First-principles data

## CdC4N2H4Cl2 [C2/m], (100) surface, 17.3 Å film
hybrid DFT (HSE06) results
electron affinity χ: 3.48 eV

## Sn2SrTe3 (110) [No. 26], 4.0 Å film
hybrid DFT (HSE06) results
electron affinity χ: 3.41 eV

## Mo4WS5Se5 [No. 8], 2D slab, 2 layers
optB88-vdW results
remark: doubtful
electron affinity χ: 4.39 eV

## Zn2Cd3S5 (100) [No. 44], 7.9 Å film
hybrid DFT (HSE06) results
electron affinity χ: 3.72 eV